N interstitial in a stack of monoclinic HfO2(010) between two TiN(001) electrodes, interface #1, 2.1 Å from the electrode's outermost atomic layer, 9.4×10¹³/cm² | r²SCAN (remark: one site in one model; the defect moves or rebonds away from this site) | number of Bader electrons that the electrode gains from the defect: -1.39 | length of the N atom's shortest bond, to Ti: 2.09 Å | Bader charge of the N atom: -1.81 e